Simulation summary

PBE+D3 run on InSb-I, under uniaxial strain of +1% in the [111] direction, other dimensions fixed finished: energy relative to the unstrained structure = 0.824 meV atom⁻¹, uniaxial stress (tension positive) = 0.743 GPa
PET-OMAD-S (machine-learned potential) run on zincblende GeC in F-43m, [111] axis strained uniaxially by +2.4% finished: energy relative to the unstrained structure = 8.354 meV atom⁻¹, uniaxial stress (tension positive) = 9.214 GPa
MACE-MPA-0 (machine-learned potential) run on MnPtNi6 in P4/mmm, +2% uniaxial strain along [110], other dimensions held finished: energy relative to the unstrained structure = 4.781 meV atom⁻¹, uniaxial stress (tension positive) = 6.255 GPa
PBEsol run on WO3 in P4/nmm, under biaxial strain of -1.5% in the (001) plane finished: energy relative to the unstrained structure = 9.515 meV atom⁻¹, mean in-plane stress (negative in compression) = -6.954 GPa
rVV10 run on AlB2As3 in P3m1, +1.6% equibiaxial strain in (0001), other strain components zero (remark: doubtful) finished: energy relative to the unstrained structure = 7.623 meV atom⁻¹
PET-MAD-S 1.6+D3(BJ) (machine-learned potential) run on ZrTiO4 in Pc, [100] axis strained uniaxially by +0.75% finished: energy relative to the unstrained structure = 0.487 meV atom⁻¹, uniaxial stress (tension positive) = 1.916 GPa
SCAN run on Ta2NbSi6 in C222, under biaxial strain of -1.5% in the (001) plane (remark: doubtful: it includes the strain energy of another functional's geometry) finished: energy relative to the unstrained structure = 1.567 meV atom⁻¹
bond-order (force field) run on Cd4SeTe3 in P3m1, +2% equibiaxial strain in (0001), other strain components zero finished: energy relative to the unstrained structure = 7.323 meV atom⁻¹, mean in-plane stress (negative in compression) = 1.734 GPa